DFT results

Compound & Space group & Case & Functional & Remark & Result & measured \\
\hline
ScInSiGeO7 & P1, no. 1 & - & MACE-MPA-0 (machine-learned potential) & - & mean atomic volume 13 A^3/atom & - \\
CaMgSi & Pnma, no. 62 & (010) facet, 6.6 Å film & PBEsol & - & mean nearest-neighbor separation 2.764 Å; height difference between the highest and lowest nuclei in the film 4.880 Å; smallest interatomic separation 2.624 Å & - \\
Ge & P43212 & (001) surface, 3.6 Å film, hydrogen-capped & PBEsol & - & IP 5.7 eV & - \\
TlGaAlP3 & Imm2, no. 44 & - & HSE06@PBE & - & calculated lowest direct band-gap energy E_dir 1.419 eV & - \\
Zr3TiN4 & P4/mmm & under +0.75% of biaxial strain in the (001) plane & PBE & - & length of lattice vector a 3.228 Å; lattice parameter c 9.000 Å & - \\
theta-Al2O3 & - & O-site N (site 2 of 3), 1 in 18 & PBE0@PBE & doubtful & calculated max. energy gap near EF 4.301 eV & undoped Al2O3 (θ, C2/m): band gap 7.4 eV \\
CsKRb2I2Br2 & I-4m2 & - & PBEsol+D3(BJ) & - & energy relative to the composition-weighted average of CsRb3I2Br2 and CsK3I2Br2 in their I4/mmm forms 3.221 meV per atom & - \\
Ba2ZrSnO6 & P4/mmm, no. 123 & Ba-site Sr, 1 in 6 & PBEsol & - & length of lattice vector a 4.157 Å; lattice parameter c 8.242 Å; average bond length at the dopant site (12 nearest neighbors) 2.907 Å; lattice volume change on a per-atom basis -0.633 % & - \\